First-principles data

adsorbed Pt(cyclo-CH$_2$CH$_2$CHCHCH$_2$CHCHCH) on the (111) facet of platinum | rev-vdW-DF2 | shortest bond from adsorbate Pt to surface Pt 2.61 Å | minimum adsorbate–surface C–Pt distance 2.12 Å | d$_{max}$(C-C) within the adsorbate 1.55 Å | longest platinum-carbon bond length in the adsorbate 2.15 Å